DFT results

crystal & symmetry & case & theory & remark & ²⁹Si isotropic hyperfine coupling constant [MHz] & axial component b of the ²⁹Si hyperfine tensor (A∥ = a + 2b) [MHz] \\
\hline
diamond cubic Si & Fd-3m & Ge on Si's site next to Zn on Si's site, charge 0, spin 1, about Cs symmetry, nucleus: Si with 4 Si at 2.36 to 2.37 Å, 7.73 Å from the atom with the most spin, mean of 2 alike & HSE06 & the ground state is unsure; the isotropic part lacks core polarization & -6.02 & -2.40 \\